Simulation summary

Compound	Case	Method	Remark	¹⁷O C_Q [MHz]
InGaZnO4 quenched into the amorphous state at 3 K ps⁻¹	O atom (bonded to 1 In, 1 Ga and 1 Zn; 3.29 Å from the defect) at an O vacancy holding two H (charge +2; as one H on metal and a hydroxyl; the missing O was bonded to 1 In, 1 Ga and 1 Zn; nearest metals In at 2.0 Å, Ga at 2.0 Å, Zn at 2.5 Å, Zn at 2.9 Å and Ga at 2.9 Å)	HSE06 on r2SCAN geometries	such values missed their lab check; a learned potential made the glass; the sign means little, as η is near 1	-3.59